Simulation summary

crystal  system  functional  remark  result
a-Si3N4 surface bearing 4.3 NH2 groups and 4.3 NH groups per nm²  reaction [C5H7O2]* + Ru(chd)(CO)3 → [C5H7O2]Ru(chd)(CO)2* + CO (Ru(chd)(CO)3 = tricarbonyl(1,3-cyclohexadiene)ruthenium) at a full inhibitor layer of acetylacetone (enol) (bound by Hacac + NH2* → C5H7O2* + NH3; 3.4 per nm²), less one molecule per cell,, 1.16 nm² cell, gas at 10 Pa  transition-state theory on optB88-vdW//r2SCAN+rVV10  not checked against measurements; a lower path may exist; from a constrained structure, not a true saddle; its edge-sharing tetrahedra may be unusually reactive; one patch of a glass that a learned potential made; the slab has a lower form; with estimated vibrations  Arrhenius activation energy of the reaction from the adsorbed state at 250 °C 1.83 eV; log10 of the forward rate constant from the adsorbed state (s⁻¹) at 250 °C -4.2; decadic logarithm of the reverse reaction rate constant, k in s⁻¹, at 250 °C 9.2; log10 of the probability of reaction per gas-surface collision at 250 °C -13.9
dried amorphous SiO2, with strained, exposed Si and 1.4 free OH per nm²  reaction aniline → NHPh* + H* (by N-H scission, opening one of the surface's Si-O bonds), 1.45 nm² cell, gas at 10 Pa  transition-state theory on ωB97M-V//r2SCAN+rVV10  r2SCAN+rVV10 missed its lab check on sticking probabilities; one patch of a glass that a learned potential made; the slab has a lower form  Arrhenius activation energy of the reaction from the adsorbed state at 250 °C 0.68 eV; log10 of the forward rate constant from the adsorbed state (s⁻¹) at 250 °C 6.5; decadic logarithm of the reverse reaction rate constant, k in s⁻¹, at 250 °C 4.1; log10 of the forward rate per site in s⁻¹ at 250 °C, ignoring the reverse reaction 4.4
amorphous HfO2 film surface with an areal OH density of 6.7/nm²  reaction [C5H7O2]* + Ru(tmm)(CO)3 → [C5H7O2]Ru(tmm)(CO)2* + CO (Ru(tmm)(CO)3 = tricarbonyl(trimethylenemethane)ruthenium) at a full inhibitor layer of acetylacetone (enol) (bound by Hacac + OH* → C5H7O2* + H2O; 3.3 per nm²), 1.19 nm² cell, gas at 10 Pa  transition-state theory on rev-vdW-DF2//r2SCAN+rVV10  not checked against measurements; one patch of a glass that a learned potential made; with estimated vibrations  Arrhenius activation energy of the reaction from the adsorbed state at 250 °C 2.31 eV; log10 of the forward rate constant from the adsorbed state (s⁻¹) at 250 °C -9.1; decadic logarithm of the reverse reaction rate constant, k in s⁻¹, at 250 °C 8.8; log10 of the probability of reaction per gas-surface collision at 250 °C -23.2
clean (110) surface of tungsten  reaction HfCl4 → HfCl3* + Cl* at a full inhibitor layer of benzotriazole (bound by benzotriazole → C6H5N3*; 2.0 per nm²), less one molecule per cell,, 1.48 nm² cell, gas at 10 Pa  transition-state theory on rev-vdW-DF2//r2SCAN+rVV10  not checked against measurements; with estimated vibrations  Arrhenius activation energy of the reaction from the adsorbed state at 250 °C 0.47 eV; log10 of the forward rate constant from the adsorbed state (s⁻¹) at 250 °C 8.6; decadic logarithm of the reverse reaction rate constant, k in s⁻¹, at 250 °C 12.5; log10 of the forward rate per site in s⁻¹ at 250 °C, ignoring the reverse reaction 4.1
amorphous TiO2 film surface with an areal OH density of 4.1/nm²  reaction O-H* + Hf(NMe2)4 → O-Hf(NMe2)3* + HNMe2 (Hf(NMe2)4 = tetrakis(dimethylamido)hafnium) at a full inhibitor layer of 3-hexyne (bound by hexyne + H* → C6H11*; 2.7 per nm²), less one molecule per cell,, 1.46 nm² cell, gas at 10 Pa  transition-state theory on optB88-vdW//r2SCAN+rVV10  not checked against measurements; from a constrained structure, not a true saddle; one patch of a glass that a learned potential made; the top may be a constrained point on the way into the layer; with estimated vibrations  Arrhenius activation energy of the reaction from the adsorbed state at 250 °C 0.49 eV; log10 of the forward rate constant from the adsorbed state (s⁻¹) at 250 °C 7.3; decadic logarithm of the reverse reaction rate constant, k in s⁻¹, at 250 °C -2.6; log10 of the probability of reaction per gas-surface collision at 250 °C -2.0
amorphous Ta2O5 film surface with an areal OH density of 4.7/nm²  reaction O-H* + Ru(EtCp)2 → O-Ru(EtCp)* + EtCpH (Ru(EtCp)2 = bis(ethylcyclopentadienyl)ruthenium) at a full inhibitor layer of (dimethylamino)trimethylsilane (bound by SiMe3(NMe2) + H* → SiC3H9* + C2H7N; 3.9 per nm²), less one molecule per cell,, 1.27 nm² cell, gas at 10 Pa  transition-state theory on r2SCAN+rVV10  not checked against measurements; crowded by its periodic images; one patch of a glass that a learned potential made; the slab has a lower form; with estimated vibrations  Arrhenius activation energy of the reaction from the adsorbed state at 250 °C 2.54 eV; log10 of the forward prefactor in s⁻¹ at 250 °C, with the adsorbed state as the initial state 12.0; log10 of the forward rate constant from the adsorbed state (s⁻¹) at 250 °C -12.4
bare TiN(100) slab  reaction Mo(C6H6)2 → C12H11Mo* + H* (by C-H scission, on the surface's metal atoms) at a full inhibitor layer of aniline (bound by aniline → C6H6N* + ½ H2; 4.5 per nm²), 1.78 nm² cell, gas at 10 Pa  transition-state theory on rev-vdW-DF2//r2SCAN+rVV10  not checked against measurements; a spectator ligand has slipped on or left its metal; with estimated vibrations  Arrhenius activation energy of the reaction from the adsorbed state at 250 °C 4.25 eV; log10 of the forward rate constant from the adsorbed state (s⁻¹) at 250 °C -28.2
amorphous Al2O3 film surface with an areal OH density of 7.2/nm²  reaction [C2H5O]* + Mo(PhEt)2 → [C2H5O]Mo(PhEt)* + PhEt (Mo(PhEt)2 = bis(ethylbenzene)molybdenum) at a full inhibitor layer of ethanol (bound by EtOH + OH* → C2H5O* + H2O; 5.4 per nm²), 1.11 nm² cell, gas at 10 Pa  transition-state theory on rev-vdW-DF2//r2SCAN+rVV10  not checked against measurements; an unconfirmed saddle; crowded by its periodic images; one patch of a glass that a learned potential made; the slab has a lower form; with estimated vibrations  Arrhenius activation energy of the reaction from the adsorbed state at 250 °C 2.88 eV; log10 of the forward rate constant from the adsorbed state (s⁻¹) at 250 °C -15.5